Simulation summary

## amorphous Ga₂O₃, O atom (bonded to 3 Ga at 1.85 to 1.96 Å), non-defective cell, melt-quench realization 5
r2SCAN results
remark: such values missed their lab check; a learned potential made the glass
¹⁷O quadrupolar coupling constant C_Q: 5.03 MHz
electric-field-gradient (EFG) asymmetry η: 0.79

## OH adsorbed on fluorinated rutile GeO2(110), with 5.6 terminal F and 5.6 bridging F per nm², coverage 0.93 per nm², intact
HSE06-D3//r²SCAN+rVV10 results
remark: not checked against measurements; depends on the slab's thickness
electronic adsorption energy ΔE_ads, exothermic negative: -0.26 eV